Compound  Space group  Theory  Result
Ca2Ni3Si2  C2/m  r2SCAN meta-GGA  resistivity × MFP, worst axis 76.6 ×10⁻¹⁶ Ω m²
Y4PdSi3  Pmm2  r2SCAN meta-GGA  resistivity × MFP, worst axis 58.8 ×10⁻¹⁶ Ω m²; degree of spin polarization of the current 5 %
VCoNiZn  P4mm  r2SCAN meta-GGA  resistivity × MFP, worst axis 19.2 ×10⁻¹⁶ Ω m²; degree of spin polarization of the current 34 %
ScMg2Zn6  P6/mmm  r2SCAN meta-GGA  resistivity × MFP, worst axis 13.2 ×10⁻¹⁶ Ω m²
ordered Ag3In1.5Al0.5  P2_1/m  r2SCAN meta-GGA  resistivity × MFP, worst axis 15.1 ×10⁻¹⁶ Ω m²
SrAu4Ge3  P4/mmm  r2SCAN meta-GGA  resistivity × MFP, worst axis 22.8 ×10⁻¹⁶ Ω m²
ZrW6Mo5  Immm  r2SCAN meta-GGA  resistivity × MFP, worst axis 11.7 ×10⁻¹⁶ Ω m²
TaNb4Ni4P4  I4/m  r2SCAN meta-GGA  resistivity × MFP, worst axis 25.7 ×10⁻¹⁶ Ω m²
MnRh5Ga4  P4/mmm  r2SCAN meta-GGA  resistivity × MFP, worst axis 29.9 ×10⁻¹⁶ Ω m²; degree of spin polarization of the current 19 %
Ca2Pt4CuSn3  P-4m2  r2SCAN meta-GGA  resistivity × MFP, worst axis 26.3 ×10⁻¹⁶ Ω m²
ScTaAg  P4/nmm  r2SCAN meta-GGA  resistivity × MFP, worst axis 22.6 ×10⁻¹⁶ Ω m²
MgCuSn2P4  I-4  r2SCAN meta-GGA  resistivity × MFP, worst axis 25.1 ×10⁻¹⁶ Ω m²